* Ba2FeCrO5 [Cm]: r2SCAN+U heat of formation -2.5 eV per atom
* Au3AlO4 [Cmmm]: r2SCAN total magnetic moment per atom 0.0 μ_B/atom
* Cs12C2Te5 [P-62m]: diffusion Monte Carlo on cohesion (with LDA's fixed nodes) E_coh (DMC) 2.86 eV per atom
* Nb2N [Pnnm]: r2SCAN heat of formation -1.0 eV per atom [lab value: Nb2N (Co2N type): formation enthalpy -59.4 kcal/mol, or -0.859 eV/atom (298 K)]